Relaxed structures from a DFT study of interstitial Si near the interface of SiO2 on Si3N4

They can include metastable forms and reference structures, such as a clean host or a free molecule. Learned potentials proposed many of the starting structures, and made any amorphous part.

A periodic cell (H22N162O150Si195, charge -1, net moment 1 μB), relaxed in HSE06:
529
Lattice="11.3 11.3 0 -11.3 11.3 0 0.0291 0.0511 25.4063" pbc="T T T"
O -4.998 10.145 0.139
O 6.304 10.145 0.131
Si -4.434 8.625 0.249
Si 6.864 8.623 0.238
N 1.791 6.475 0.35
Si -8.084 9.726 0.306
Si 3.216 9.731 0.299
O -0.807 10.591 0.328
O 10.492 10.588 0.335
O -2.303 5.91 0.371
N -0.582 7.871 0.435
O -2.296 17.206 0.366
N 1.799 17.782 0.362
N -0.582 19.172 0.443
Si -1.662 2.256 0.702
Si -1.662 13.557 0.696
O 4.989 5.925 0.795
N -7.105 8.373 0.823
N 4.193 8.372 0.807
O 4.989 17.228 0.811
O -0.212 2.951 0.949
N 1.676 9.27 0.869
N 1.677 20.573 0.881
O -0.214 14.256 0.951
Si 1.157 2.027 1.068
N -7.522 11.146 1.084
N 3.782 11.148 1.077
Si 1.154 13.331 1.076
Si -5.178 16.104 1.087
Si 6.121 16.106 1.101
N -2.994 3.103 1.298
Si 3.478 3.839 1.331
Si -5.791 10.916 1.28
Si 5.512 10.914 1.276
N -2.997 14.402 1.284
Si 3.478 15.139 1.341
Si -1.293 6.622 1.414
Si -1.29 17.919 1.412
N -5.034 12.346 1.613
N 6.273 12.341 1.616
O -8.741 13.848 1.685
O 2.556 13.85 1.695
N -6.214 14.821 1.727
N 5.088 14.819 1.736
N -4.673 7.968 1.836
N 6.626 7.965 1.824
N -2.038 12.179 1.829
N 9.268 12.179 1.837
Si -0.682 11.135 1.886
Si 10.624 11.133 1.892
N -0.098 5.515 2.007
Si 1.522 6.141 1.971
N -0.091 16.819 2.006
Si 1.529 17.446 1.982
Si -3.526 12.906 2.069
Si 7.778 12.903 2.079
N 0.683 0.885 2.22
N 0.674 12.189 2.222
N 2.711 4.969 2.338
N 2.714 16.271 2.347
N -4.189 5.289 2.441
Si -6.263 8.427 2.385
Si 5.034 8.421 2.37
N -4.187 16.588 2.425
Si 1.304 9.2 2.566
Si 1.312 20.503 2.581
Si -5.781 13.463 2.721
Si 5.521 13.457 2.722
Si -3.263 3.899 2.808
N -0.317 9.775 2.847
N -6.09 10.069 2.799
N 5.207 10.061 2.791
Si -3.26 15.201 2.795
N -2.148 7.12 2.898
H -1.027 9.057 2.938
Si -7.539 11.03 2.885
Si 3.758 11.025 2.873
Si -3.902 18.227 2.949
N -2.148 18.416 2.891
H -1.019 20.358 2.946
N -0.31 21.077 2.86
Si -3.902 6.931 2.963
N 1.475 7.552 3.074
N 1.487 18.855 3.088
N 7.077 13.849 3.411
N -4.223 13.856 3.4
Si -0.32 4.626 3.462
H 3.62 6.898 3.468
N -8.907 10.191 3.516
N 2.384 10.192 3.492
Si -0.315 15.924 3.457
H 3.621 18.217 3.496
N -6.989 12.575 3.634
N 4.31 12.567 3.624
N 0.875 3.429 3.742
N -1.81 3.857 3.743
N -6.889 7.506 3.705
N 4.406 7.49 3.683
N 0.877 14.729 3.747
N -1.805 15.153 3.725
Si 0.715 1.696 3.833
Si 0.705 12.997 3.835
Si 2.379 4.244 3.85
Si 2.38 15.543 3.857
H -1.561 1.885 4.117
H -1.575 13.179 4.108
N -0.827 1.279 4.447
N -0.84 12.581 4.448
Si -1.642 6.732 4.534
Si -1.638 18.022 4.524
N -0.138 6.006 4.642
N -4.469 7.399 4.583
N 6.826 7.381 4.569
N -0.128 17.31 4.635
N 2.416 5.674 4.726
Si 1.345 6.926 4.723
N 2.423 16.97 4.736
Si 1.358 18.227 4.736
N -9.332 12.444 4.904
N 1.965 12.443 4.894
N 3.426 3.529 4.996
N 3.441 14.827 4.99
N -2.863 5.573 5.108
Si -9.39 10.72 5.109
Si 1.9 10.716 5.084
Si -7.77 13.167 5.114
Si 3.53 13.163 5.096
N -2.858 16.859 5.091
Si -6.045 7.222 5.174
Si 5.245 7.202 5.152
H -3.909 13.794 5.186
H 7.429 13.764 5.191
Si -2.27 15.324 5.445
Si -2.272 4.038 5.458
N 0.33 10.406 5.648
N 0.342 21.707 5.674
N -2.03 7.797 5.841
Si -1.018 11.603 5.78
Si 10.297 11.599 5.775
N -2.032 19.076 5.833
Si -3.507 6.868 5.925
N -3.254 14.028 5.938
N 8.072 14.017 5.949
Si -3.51 18.147 5.907
Si 3.304 4.996 5.96
N 4.869 5.662 6.01
Si 3.333 16.294 5.956
N 4.891 16.971 6.016
N 1.859 7.704 6.206
N 3.099 10.131 6.195
N -8.21 10.151 6.249
N 1.887 19 6.222
N -2.384 10.697 6.299
H 5.583 10.673 6.344
N 8.935 10.669 6.258
H -0.448 16.325 6.324
H -0.472 5.034 6.381
H -5.736 10.681 6.444
N 5.072 8.27 6.543
N -6.216 8.28 6.576
N -1.105 15.613 6.616
N -1.138 4.325 6.659
N -7.12 12.843 6.692
N 4.202 12.826 6.658
Si -7.923 8.534 6.813
Si 3.364 8.52 6.784
Si -2.004 9.099 6.896
Si 4.317 11.117 6.921
Si -1.997 20.376 6.885
Si -7.006 11.144 6.993
N -0.564 0.843 7.312
N -0.541 12.138 7.307
N 2.267 5.178 7.361
N -4.279 6.563 7.402
Si 0.378 10.629 7.355
N 2.327 16.477 7.371
Si -5.498 16.562 7.419
Si 5.812 16.581 7.434
N -4.291 17.845 7.376
Si 0.359 21.931 7.384
Si -3.813 13.782 7.542
Si 7.478 13.787 7.536
N -5.227 14.839 7.648
N 6.079 14.85 7.636
Si 1.824 6.804 7.739
N -3.592 9.158 7.748
N 7.701 9.154 7.718
Si 7.993 10.888 7.727
Si 6.337 8.122 7.834
Si -3.311 10.892 7.803
Si 1.87 18.093 7.752
Si -4.952 8.14 7.884
N -0.533 9.293 7.93
N -4.495 12.175 7.942
N 6.811 12.161 7.882
N -0.536 20.57 7.941
N -9.669 11.504 8.147
N 1.689 11.491 8.068
Si 4.705 13.837 8.062
Si -6.633 13.869 8.1
Si -1.058 3.804 8.247
N 0.637 14.449 8.202
Si -1.008 15.075 8.195
N 0.568 3.159 8.266
N 3.175 7.686 8.311
N 3.196 19.005 8.343
Si 0.53 1.493 8.41
Si 0.602 12.785 8.361
N -2.307 13.97 8.412
N -2.372 2.713 8.495
Si 1.931 4.078 8.62
N 4.258 10.814 8.643
Si 1.992 15.359 8.612
N -7.078 10.861 8.72
N 4.905 5.53 8.829
N 0.567 6.977 8.924
N -8.064 14.398 8.876
N 3.31 14.396 8.861
N 4.947 16.874 8.859
N 0.601 18.233 8.921
N -2.418 11.124 9.242
N 8.887 11.157 9.165
Si 5.687 11.647 9.203
Si 0.24 8.632 9.287
Si -5.635 11.711 9.268
Si 0.241 19.882 9.291
Si 4.306 7.003 9.424
N 5.641 8.117 9.442
Si -8.71 10.964 9.443
Si 2.635 10.952 9.372
Si -6.962 7.044 9.465
N -5.636 8.184 9.515
Si -1.797 12.712 9.495
N -1.065 16.137 9.547
N -1.11 4.885 9.577
Si 9.406 12.755 9.567
H -6.022 16.275 9.59
H 5.304 16.303 9.614
N 5.13 13.14 9.67
N -6.234 13.195 9.717
N 1.712 9.548 9.82
N -0.123 12.514 9.895
N 1.683 20.839 9.866
N -0.218 1.269 9.963
H -1.968 4.871 10.106
N 1.657 4.867 10.132
N 1.729 16.117 10.141
Si 0.205 5.784 10.19
H -1.815 15.921 10.191
Si 0.256 17.012 10.175
N 6.489 10.624 10.265
N -4.824 10.754 10.371
Si -7.779 13.608 10.419
Si 3.611 13.585 10.385
N 2.489 12.266 10.595
Si 8.068 11.164 10.659
N -8.91 12.282 10.672
Si 5.926 9.1 10.817
Si -3.224 11.338 10.77
N -0.387 8.734 10.878
Si -5.377 9.216 10.9
N -2.739 12.998 10.862
N -0.407 19.944 10.874
N 3.854 6.472 11.006
H -2.529 7.143 11.037
N 8.431 12.868 10.955
N 3.87 17.786 11.033
H -2.503 18.285 10.997
Si 2.867 5.041 11.318
Si 0.769 12.183 11.312
Si 2.938 16.306 11.335
Si 0.636 0.85 11.368
Si 1.204 9.23 11.43
Si 1.15 20.492 11.459
N -7.768 14.789 11.705
N 3.676 14.754 11.692
Si -1.342 18.783 11.739
N -0.169 6.319 11.825
Si -1.351 7.629 11.773
N -0.125 17.52 11.804
O 7.131 8.735 11.877
N 4.549 9.099 11.886
N -6.798 9.151 11.937
O -4.188 8.968 12.012
N 1.018 10.689 12.225
N 8.759 10.756 12.203
Si -7.542 7.626 12.316
Si 3.785 7.601 12.302
N -10.411 10.66 12.259
N 2.063 8.034 12.37
N -2.66 11.108 12.402
Si -2.058 12.898 12.441
N 2.027 19.301 12.4
Si 9.084 12.473 12.465
N -0.243 13.026 12.457
N -0.519 1.605 12.583
O 2.176 5.447 12.743
O 2.229 16.691 12.758
Si 1.131 6.67 12.909
Si 1.14 17.882 12.914
Si 7.52 9.91 12.981
N 6.163 11.025 12.993
O -5.826 15.912 13.015
O 5.579 16.008 12.959
Si -3.891 10.204 13.112
N -5.335 11.174 13.169
N -1.73 8.262 13.322
Si 4.712 10.173 13.263
Si -7.029 14.837 13.31
Si 4.498 14.796 13.261
N -1.721 19.407 13.291
Si -6.73 10.202 13.354
O 3.395 11.071 13.391
H -1.155 9.068 13.542
O -8.123 10.995 13.541
H -1.103 20.172 13.537
O 8.036 12.944 13.635
O 5.394 13.503 13.579
N 4.644 6.996 13.741
Si 1.835 10.778 13.704
O -6.578 13.356 13.695
Si -2.868 14.647 13.739
N -6.703 6.996 13.756
Si -9.686 10.702 13.797
Si -5.311 5.962 13.904
O -3.917 6.841 13.853
Si 6.517 12.419 13.921
Si -5.316 17.165 13.919
O -3.92 18.046 13.9
Si 0.072 1.877 14.139
Si 0.189 13.168 14.083
Si -5.279 12.555 14.223
O 1.067 3.13 14.252
O -4.077 13.551 14.323
O 1.317 12.067 14.449
O 0.82 6.971 14.483
Si -2.969 8.041 14.493
O 0.947 14.537 14.476
O 0.775 18.141 14.484
Si -2.91 19.187 14.503
N 7.614 9.428 14.635
O -10.385 11.88 14.615
O 3.52 14.956 14.593
O 3.414 3.941 14.675
O 1.547 9.52 14.661
N -3.79 9.551 14.716
O 1.324 20.693 14.666
N -6.519 9.457 14.914
N 4.906 9.504 14.857
O -0.986 12.785 15.133
O -1.116 2.083 15.195
Si -6.868 7.848 15.244
Si 4.532 7.888 15.217
O -5.052 5.167 15.304
Si 1.54 8.101 15.42
O 6.409 11.807 15.435
O -5.136 16.433 15.358
Si 1.431 19.289 15.44
Si 2.121 3.369 15.471
Si 2.191 14.64 15.515
Si 6.319 10.169 15.606
Si -5.151 10.151 15.703
O -5.343 11.777 15.666
O 3.047 7.673 15.795
O 2.949 18.898 15.797
O -2.291 7.779 15.941
O -2.2 19.028 15.944
O 5.616 7.382 16.341
O -8.952 13.244 16.269
O -5.786 7.332 16.357
O 2.365 13.259 16.401
O 1.412 4.417 16.519
O 1.651 15.803 16.561
Si -5.013 5.944 16.714
Si -1.053 13.139 16.695
Si -4.975 17.259 16.727
Si -1.117 1.974 16.795
O -0.887 5.842 16.844
O 0.823 8.3 16.847
O -0.758 17.156 16.893
O 0.77 19.54 16.886
O -0.709 14.66 17.021
Si -2.089 6.841 17.231
O 6.171 9.967 17.226
O -2.542 12.816 17.172
O 8.716 12.785 17.188
Si -2.011 18.095 17.244
O 0.056 1.006 17.311
O -5.209 9.851 17.314
Si 0.199 15.936 17.323
Si 0.079 4.692 17.423
O -3.553 6.138 17.384
Si -9.639 12.223 17.377
O -3.483 17.399 17.353
O -0.858 3.391 17.484
O -9.367 10.595 17.452
O 1.97 10.602 17.531
Si 1.68 12.227 17.495
O 0.077 12.287 17.472
O 5.44 16.335 17.7
O -5.823 16.428 17.782
Si 1.212 9.268 18.098
Si 1.203 20.565 18.076
O 4.698 14.039 18.435
O -6.622 14.078 18.387
Si -3.331 13.053 18.541
O -1.703 7.559 18.645
Si -5.482 10.733 18.649
Si 5.844 10.736 18.62
Si 7.964 13.059 18.577
O -4.035 14.512 18.601
O 7.28 14.526 18.616
O -0.212 9.697 18.745
O -4.451 11.943 18.695
O -9.039 12.855 18.744
Si -5.499 15.19 18.747
Si 5.802 15.178 18.745
O -1.672 18.84 18.662
O -0.204 21.012 18.749
O -6.924 11.448 18.804
O 4.39 11.419 18.807
O 6.829 11.975 18.758
O 0.444 5.075 18.934
O 2.285 12.83 18.872
O 0.409 16.087 18.907
Si -7.477 12.931 19.143
O 2.079 8.385 19.181
Si 3.857 12.897 19.211
O 2.104 19.716 19.157
Si -1.345 8.866 19.547
Si -1.322 20.156 19.55
O -2.274 12.797 19.731
O 9.043 12.787 19.739
O -2.75 9.612 19.805
O 8.576 9.605 19.798
O 6.05 9.789 19.927
O -5.284 9.835 19.993
O 3.828 6.558 20.206
O -5.571 15.893 20.197
O 5.748 15.949 20.158
O 3.826 17.86 20.195
Si 2.476 18.749 20.424
Si 0.691 4.965 20.516
Si 2.492 7.46 20.464
Si 0.705 16.186 20.474
O 1.804 3.808 20.715
O -7.398 13.415 20.681
O 3.976 13.392 20.746
O 1.86 15.092 20.758
O 1.27 17.696 20.757
O 1.3 6.429 20.91
Si 7.371 9.829 20.867
Si -3.938 9.851 20.892
Si 4.826 5.601 21.078
O -0.715 8.741 21.053
Si 4.839 16.924 21.068
O -0.693 20.044 21.058
O -0.673 4.545 21.339
Si -2.343 12.285 21.259
Si 8.954 12.275 21.268
O -0.646 15.823 21.339
Si 3.101 3.247 21.502
O -3.647 11.331 21.536
O 7.651 11.309 21.521
Si 3.159 14.538 21.54
O -1.072 11.355 21.617
O 10.229 11.357 21.636
O 2.86 8.443 21.711
O 2.81 19.7 21.706
O 3.956 4.548 21.957
O 5.782 6.52 21.979
O -5.516 6.555 21.968
O -4.018 8.711 22.042
O 7.274 8.688 22.013
O 4.013 15.85 21.963
Si -0.473 9.95 22.137
O -2.337 13.69 22.066
O 8.944 13.69 22.063
Si -0.466 21.25 22.145
O 1.106 10.251 22.365
O 1.112 21.553 22.379
Si -1.282 3.537 22.49
Si -1.258 14.829 22.494
O -8.667 13.763 22.809
Si -4.495 7.398 22.883
Si 6.805 7.382 22.873
O 2.681 13.775 22.855
O -0.035 2.675 23.027
Si 2.176 9.195 22.957
O -0.01 13.968 23.029
Si 2.169 20.477 22.96
O -3.228 6.464 23.283
O -3.22 17.761 23.278
O -1.172 9.456 23.504
O -1.171 20.754 23.507
Si 1.393 2.939 23.691
O -1.995 4.309 23.724
Si 1.412 14.243 23.703
O -1.975 15.608 23.723
O 1.439 4.617 23.761
O 1.268 8.138 23.791
O 1.447 15.922 23.769
O 1.256 19.431 23.801
O 3.668 6.543 24.013
O 3.673 17.845 24.024
O -8.088 9.793 24.056
O 3.211 9.818 24.053
N -5.191 7.778 24.404
N 6.108 7.778 24.39
Si -2.974 16.653 24.447
Si -2.984 5.358 24.454
Si 2.532 5.503 24.587
Si 2.536 16.808 24.599
H -1.747 13.115 24.734
H 9.543 13.117 24.74
O 1.505 1.886 24.917
O 1.509 13.187 24.928
O -4.393 4.765 25.039
O -4.387 16.064 25.026
Si -6.598 7.166 25.15
Si 4.7 7.165 25.135
Si -1.344 9.27 25.093
Si -1.345 20.568 25.096
O 3.346 4.237 25.189
O 3.349 15.54 25.2
Si 1.071 7.991 25.383
O -2.861 8.885 25.361
O 8.438 8.881 25.354
Si 1.071 19.294 25.395
